DFT results

Compound  Space group  Functional  Result
SbP4O12  C2/c  DFT-r2SCAN  modulus of the Sb atomic spin moment with SO coupling 0.20 μ_B
CsWCl6  C2/c  r2SCAN+U+rVV10  modulus of the W atomic spin moment with SO coupling 0.62 μ_B
SrAmTiO4  I4mm  r2SCAN+U  modulus of the Am atomic spin moment with SO coupling 5.77 μ_B
Tl2CuPdF6  I4/mmm  DFT-r2SCAN  modulus of the Cu atomic spin moment with SO coupling 0.69 μ_B; modulus of the Pd atomic spin moment with SO coupling 1.28 μ_B
B2 TaRu  Pm-3m  DFT-r2SCAN  modulus of the Ru atomic spin moment with SO coupling 0.50 μ_B; spin contribution to the total magnetic moment with SOC 0.53 μB per formula unit
Ba3PuZr2O9  P-3m1  DFT-r2SCAN  modulus of the Pu atomic spin moment with SO coupling 3.35 μ_B
YMnIr  Imma  DFT-r2SCAN  modulus of the Mn atomic spin moment with SO coupling 3.51 μ_B
LiGdPo2  R-3m  r2SCAN+rVV10  modulus of the Gd atomic spin moment with SO coupling 7.01 μ_B